{"compound": "Al8PAs3Sb4", "space_group": "R3m", "method": "r²SCAN", "formation enthalpy [eV per atom]": -0.40}
{"compound": "ordered In0.875Al0.125N", "space_group": "P3m1", "system": "neutral O interstitial, 48-atom cell, from the pure elements", "method": "DFT-LDA", "remark": "doubtful: it includes the strain energy of another functional's geometry", "E_form [eV]": -1.56}
{"compound": "Sc6As5Se (010) surface", "space_group": "C2/m", "system": "17.2 Å film", "method": "r2SCAN+rVV10+SOC", "mean density of states in a window of roughly ±0.2 eV centred on E_F [states/eV per atom]": 0.274}
{"compound": "Zn2Ag2CaBa (11-20) surface", "space_group": "P-3m1", "system": "7.0 Å film", "method": "GAM", "remark": "doubtful: it includes the strain energy of another functional's geometry", "specific surface energy [J/m^2]": 0.54}
{"compound": "In2CuPd9", "space_group": "P4/mmm", "system": "neutral Pd-site vacancy (site 1 of 4), 24-atom cell", "method": "r2SCAN+D3(BJ)-ATM", "mean density of states in a window of roughly ±0.4 eV centred on E_F [states/eV per atom]": 0.719}
{"compound": "MgPt5As", "space_group": "P4/mmm", "method": "rSCAN", "mean density of states in a window of roughly ±0.4 eV centred on E_F [states/eV per atom]": 0.412}
{"compound": "Li2CaI4", "space_group": "C2/m", "system": "(010) surface, 11.4 Å film", "method": "r²SCAN", "ionization potential [eV]": 6.09}
{"compound": "Co9Nb2Ta", "space_group": "R-3m", "method": "r²SCAN", "V/N [Å^3/atom]": 11.7}
{"compound": "NbScGe (001) surface", "space_group": "P4/nmm", "system": "7.4 Å film", "method": "r²SCAN", "specific surface energy [J/m^2]": 1.13}
{"compound": "Ca3Cu4Ga4", "space_group": "I-43m", "system": "(100) surface, 11.2 Å film", "method": "vdW-DF3-opt1", "electron work function [eV]": 4.34}
{"compound": "PtIrBa6 (11-20) surface", "space_group": "R-3", "system": "7.6 Å film", "method": "r2SCAN+SOC", "electron work function [eV]": 2.18}
{"compound": "Sb8Se5STe6", "space_group": "Cm", "method": "rev-vdW-DF2", "formation enthalpy [eV per atom]": -0.18}